Calculated properties

Formula; System; Functional; Remark; Result
clean (111) surface of copper; reaction MoOCl4 → MoOCl3* + Cl*, 0.88 nm² periodic slab, gas held at 10 Pa; transition-state theory on optB88-vdW//r2SCAN+rVV10; r2SCAN+rVV10 missed its lab check on sticking probabilities; "Arrhenius activation energy of the reaction from the adsorbed state (250 °C) 0.35 eV; log10 of the rate constant of the reaction from the adsorbed state in s⁻¹ (250 °C) 9.5; log10 of the reverse rate constant in s⁻¹ (250 °C) 8.8; log10 of the forward rate per site in s⁻¹, ignoring the reverse reaction (250 °C) 4.2"
amorphous SiO2 with 4.1 OH/nm²; "reaction O-H* + TiCl4 → O-TiCl3* + HCl at a full inhibitor layer of bis(dimethylamino)dimethylsilane (bound by SiMe2(NMe2)2 + H* → SiC4H12N* + C2H7N; 2.1 per nm²), 1.45 nm² periodic slab, gas held at 10 Pa"; transition-state theory on rev-vdW-DF2//r2SCAN+rVV10; "not checked against measurements; one patch of a glass that a learned potential made; the slab has a lower form; with estimated vibrations"; "Arrhenius activation energy of the reaction from the adsorbed state (250 °C) 0.53 eV; log10 of the rate constant of the reaction from the adsorbed state in s⁻¹ (250 °C) 8.0; log10 of the reverse rate constant in s⁻¹ (250 °C) 10.7; log10 of the reaction probability per collision (250 °C) -5.9"
bare W(110); "reaction Hf(NMe2)4 → C8H23HfN4* + H* (by C-H scission; Hf(NMe2)4 = tetrakis(dimethylamido)hafnium) at a full inhibitor layer of benzotriazole (bound by benzotriazole → C6H5N3*; 2.0 per nm²), less one molecule per cell,, 1.48 nm² cell, gas at 10 Pa"; transition-state theory on r2SCAN+rVV10; "not checked against measurements; with estimated vibrations"; "Arrhenius activation energy of the reaction from the adsorbed state (250 °C) 0.44 eV; log10 of the prefactor of the reaction from the adsorbed state in s⁻¹ (250 °C) 13.1; log10 of the rate constant of the reaction from the adsorbed state in s⁻¹ (250 °C) 8.9; log10 of the reverse rate constant in s⁻¹ (250 °C) 1.1; log10 of the reaction probability per collision (250 °C) 0.0"
O-terminated TiN(111) with 1 ML O on the sites of the next N layer and H on 1/3 of the O atoms; "reaction O-H* + Hf(NMe2)4 → O-Hf(NMe2)3* + HNMe2 (Hf(NMe2)4 = tetrakis(dimethylamido)hafnium) at a full inhibitor layer of trimethoxy(propyl)silane (bound by Si(nPr)(OMe)3 + H* → SiC5H13O2* + CH4O; 1.8 per nm²), 1.62 nm² periodic slab, gas held at 10 Pa"; transition-state theory on optB88-vdW//r2SCAN+rVV10; "not checked against measurements; an unconfirmed saddle; with estimated vibrations"; "Arrhenius activation energy of the reaction from the adsorbed state (250 °C) 2.61 eV; log10 of the rate constant of the reaction from the adsorbed state in s⁻¹ (250 °C) -15.2; log10 of the reaction probability per collision (250 °C) -23.6"
amorphous Al2O3 with 7.2 OH/nm²; "reaction O-H* + WCl5 → O-WCl4* + HCl at a full inhibitor layer of acetic acid (bound by AcOH + OH* → C2H3O2* + H2O; 5.4 per nm²), less one molecule per cell,, 1.11 nm² periodic slab, gas held at 10 Pa"; transition-state theory on HSE06-D3(BJ)//r2SCAN+rVV10; "not checked against measurements; from a constrained structure, not a true saddle; one patch of a glass that a learned potential made; the reference layer relaxed to a lower form; the slab has a lower form; with estimated vibrations"; "Arrhenius activation energy of the reaction from the adsorbed state (400 °C) 3.11 eV; log10 of the rate constant of the reaction from the adsorbed state in s⁻¹ (400 °C) -9.4; log10 of the reaction probability per collision (400 °C) -15.8"
clean (0001) surface of ruthenium; "reaction [C2H5O]* + MoO2Cl2 → Cl* + [C2H5O]MoO2Cl at a full inhibitor layer of ethanol (bound by EtOH → C2H5O* + ½ H2; 5.7 per nm²), 1.57 nm² periodic slab, gas held at 10 Pa"; transition-state theory on r2SCAN+rVV10; "not checked against measurements; a higher saddle may lie on the way; a lower path may exist; from a constrained structure, not a true saddle; the adsorbed precursor is ionized, so this holds only at about one per cell; the top may be a constrained point on the way into the layer; with estimated vibrations"; "Arrhenius activation energy of the reaction from the adsorbed state (400 °C) 0.46 eV; log10 of the prefactor of the reaction from the adsorbed state in s⁻¹ (400 °C) 12.2; log10 of the rate constant of the reaction from the adsorbed state in s⁻¹ (400 °C) 8.8"
amorphous HfO2 with 6.7 OH/nm²; "reaction O-H* + Hf(NMe2)4 → O-Hf(NMe2)3* + HNMe2 (Hf(NMe2)4 = tetrakis(dimethylamido)hafnium) at a full inhibitor layer of trichloro(propyl)silane (bound by Si(nPr)Cl3 + H* → SiC3H7Cl2* + HCl; 2.5 per nm²), less one molecule per cell,, 1.19 nm² periodic slab, gas held at 10 Pa"; transition-state theory on HSE06-D3(BJ)//r2SCAN+rVV10; "not checked against measurements; a surface atom is drawn up, over an unknown barrier; from a constrained structure, not a true saddle; one patch of a glass that a learned potential made; the top may be a constrained point on the way into the layer; with estimated vibrations"; "Arrhenius activation energy of the reaction from the adsorbed state (250 °C) 1.27 eV; log10 of the rate constant of the reaction from the adsorbed state in s⁻¹ (250 °C) -2.3; log10 of the reverse rate constant in s⁻¹ (250 °C) 3.0; log10 of the reaction probability per collision (250 °C) -11.5"
amorphous Si3N4 with 4.3 NH2 and 4.3 NH per nm²; "reaction N-H* + Ru(tmm)(CO)3 → N-Ru(CO)3(tmm·H)* (Ru(tmm)(CO)3 = tricarbonyl(trimethylenemethane)ruthenium) at a full inhibitor layer of CF3COOH (bound by CF3COOH + NH2* → C2O2F3* + NH3; 3.4 per nm²), less one molecule per cell,, 1.16 nm² cell, gas at 10 Pa"; transition-state theory on optB88-vdW//r2SCAN+rVV10; "not checked against measurements; from a constrained structure, not a true saddle; its edge-sharing tetrahedra may be unusually reactive; one patch of a glass that a learned potential made; the slab has a lower form; the true top may be higher; with estimated vibrations"; "Arrhenius activation energy of the reaction from the adsorbed state (250 °C) 1.13 eV; log10 of the rate constant of the reaction from the adsorbed state in s⁻¹ (250 °C) 2.2; log10 of the reverse rate constant in s⁻¹ (250 °C) 8.3; log10 of the forward rate per site in s⁻¹, ignoring the reverse reaction (250 °C) -3.4"
amorphous TiO2 with 4.1 OH/nm²; "reaction O-H* + MoO2Cl2 → O-MoO2Cl* + HCl at a full inhibitor layer of 3-hexyne (bound by hexyne + H* → C6H11*; 2.7 per nm²), less one molecule per cell,, 1.46 nm² periodic slab, gas held at 10 Pa"; transition-state theory on optB88-vdW//r2SCAN+rVV10; "not checked against measurements; an unconfirmed saddle; one patch of a glass that a learned potential made; with estimated vibrations"; "Arrhenius activation energy of the reaction from the adsorbed state (400 °C) 0.10 eV; log10 of the rate constant of the reaction from the adsorbed state in s⁻¹ (400 °C) 12.5; log10 of the reverse rate constant in s⁻¹ (400 °C) 12.7; log10 of the reaction probability per collision (400 °C) 0.0"
model native oxide of Cu: Cu2O(100), bridging OH coverage 5.6 per nm²; reaction Ru(PhEt)(Et-chd) → Ru(PhEt)* + Et-chd (Ru(PhEt)(Et-chd) = (1-ethyl-1,4-cyclohexadiene)(ethylbenzene)ruthenium), 1.43 nm² periodic slab, gas held at 10 Pa; transition-state theory on optB88-vdW//r2SCAN+rVV10; "r2SCAN+rVV10 missed its lab check on sticking probabilities; a higher saddle may lie on the way; a lower path may exist; crowded by its periodic images; with estimated vibrations"; "Arrhenius activation energy of the reaction from the adsorbed state (250 °C) 2.34 eV; log10 of the rate constant of the reaction from the adsorbed state in s⁻¹ (250 °C) -10.4"
clean (110) surface of molybdenum; "reaction tBuCOOH → C5H9O* + O* + H* (in which further bonds part too; tBuCOOH = pivalic acid), 1.12 nm² periodic slab, gas held at 10 Pa"; transition-state theory on rev-vdW-DF2//r2SCAN+rVV10; this method missed its lab check on sticking probabilities; "Arrhenius activation energy of the reaction from the adsorbed state (250 °C) 0.29 eV; log10 of the rate constant of the reaction from the adsorbed state in s⁻¹ (250 °C) 10.3; log10 of the reaction probability per collision (250 °C) 0.0"